Ga<sub>4</sub>P<sub>2</sub>AsSb in Pmm2 (-1% equibiaxial strain in (100)) was studied in DFT (PBE), where its V/N equals 23.3 Å3/atom. InGaPAs in P3m1 (+2.4% equibiaxial strain in (0001)) was studied in DFT (PBEsol) (remark: without LO-TO splitting), where its highest-frequency Γ mode without LO–TO splitting equals 310 cm^-1. Within DFT (PBEsol), Li<sub>2</sub>MnCoP<sub>2</sub> in P-4m2 (under biaxial strain of +1% in the (001) plane, other dimensions fixed) is found to have a lowest optical-branch frequency at the BZ center (negative for an imaginary mode) of 234.6 cm^-1. TaSi<sub>5</sub>C<sub>5</sub>Sn in P3 (under uniaxial strain of +1.5% in the [11-20] direction) was studied in DFT (PBE), where its cell length c equals 5.081 Å, its theoretical density equals 5.535 g/cm^3, its average nearest-neighbor distance ⟨d<sub>NN</sub>⟩ equals 1.998 Å, its shortest Ta–neighbor distance in the first coordination shell equals 2.498 Å, its longest Ta bond length in the first coordination shell equals 2.600 Å and its average lateral strain equals -0.451 %.